{"formula": "Ni2SbTe", "sg": "P-6m2, No. 187", "case": "(10-10) surface", "xc": "the study of adsorption in BEEF-vdW (on RPBE's structures)", "BEEF-vdW ensemble spread in ΔE_ads(CO) [eV]": 0.15}
{"formula": "MAX-phase InNZr2", "case": "(10-10) surface", "xc": "the study of adsorption in BEEF-vdW (on RPBE's structures)", "BEEF-vdW ensemble spread in ΔE_ads(CO) [eV]": 0.20}
{"formula": "InN2Zr3", "sg": "P63/mmc, No. 194", "case": "(10-10) surface", "xc": "the study of adsorption in BEEF-vdW (on RPBE's structures)", "BEEF-vdW ensemble spread in ΔE_ads(CO) [eV]": 0.21}
{"formula": "C3NbTa2", "sg": "P-3m1, No. 164", "case": "(01-12) surface, slab: large", "xc": "the study of adsorption in BEEF-vdW (on RPBE's structures)", "BEEF-vdW ensemble spread in ΔE_ads(CO) [eV]": 0.14}
{"formula": "FeGe3Hf3", "sg": "C2/m, No. 12", "case": "(001) surface", "xc": "the study of adsorption in BEEF-vdW (on RPBE's structures)", "BEEF-vdW ensemble spread in ΔE_ads(CO) [eV]": 0.20}
{"formula": "GaPt3Y4", "sg": "Pm, No. 6", "case": "(210) surface, slab: large", "xc": "the study of adsorption in BEEF-vdW (on RPBE's structures)", "BEEF-vdW ensemble spread in ΔE_ads(CO) [eV]": 0.38}
{"formula": "C40 NbSi2", "sg": "P6222", "case": "(11-21) surface", "xc": "the study of adsorption in BEEF-vdW (on RPBE's structures)", "BEEF-vdW ensemble spread in ΔE_ads(CO) [eV]": 0.11}
{"formula": "GePt8", "sg": "I4/mmm, No. 139", "case": "(301) surface", "xc": "the study of adsorption in BEEF-vdW (on RPBE's structures)", "BEEF-vdW ensemble spread in ΔE_ads(CO) [eV]": 0.15}
{"formula": "V4SiC2", "sg": "Cmcm", "case": "(130) surface", "xc": "the study of adsorption in BEEF-vdW (on RPBE's structures)", "BEEF-vdW ensemble spread in ΔE_ads(CO) [eV]": 0.17}
{"formula": "Ta3Ga2N", "sg": "P4132", "case": "(110) surface", "xc": "the study of adsorption in BEEF-vdW (on RPBE's structures)", "BEEF-vdW ensemble spread in ΔE_ads(CO) [eV]": 0.15}
{"formula": "La2Pt4Y3", "sg": "P21/c, No. 14", "case": "(100) surface", "xc": "the study of adsorption in BEEF-vdW (on RPBE's structures)", "BEEF-vdW ensemble spread in ΔE_ads(CO) [eV]": 0.24}
{"formula": "Ni3RuV4Zr4", "sg": "Amm2, No. 38", "case": "(100) surface", "xc": "the study of adsorption in BEEF-vdW (on RPBE's structures)", "BEEF-vdW ensemble spread in ΔE_ads(CO) [eV]": 0.22}
{"formula": "B2OsTa2", "sg": "P4/mnc, No. 128", "case": "(101) surface", "xc": "the study of adsorption in BEEF-vdW (on RPBE's structures)", "BEEF-vdW ensemble spread in ΔE_ads(CO) [eV]": 0.20}
{"formula": "ZrTa5C6", "sg": "C2/m", "case": "(10-1) surface", "xc": "the study of adsorption in BEEF-vdW (on RPBE's structures)", "BEEF-vdW ensemble spread in ΔE_ads(CO) [eV]": 0.14}
{"formula": "TaV2", "sg": "I4/mmm, No. 139", "case": "(110) surface, slab: large", "xc": "the study of adsorption in BEEF-vdW (on RPBE's structures)", "BEEF-vdW ensemble spread in ΔE_ads(CO) [eV]": 0.30}
{"formula": "C3Nb2Ta2", "sg": "C2/m, No. 12", "case": "(31-1) surface", "xc": "the study of adsorption in BEEF-vdW (on RPBE's structures)", "BEEF-vdW ensemble spread in ΔE_ads(CO) [eV]": 0.32}